DFT results

BaSnSb2 (space group I4/mcm) by r2SCAN+rVV10 → elastic constant C11 59.9 GPa, elastic constant C12 25.6 GPa, elastic constant C13 20.2 GPa, elastic constant C33 75.9 GPa, elastic constant C44 20.3 GPa, elastic constant C66 23.2 GPa
Co2Ti13 (space group P-1, No. 2) by r2SCAN → net magnetization 0.00 μB per atom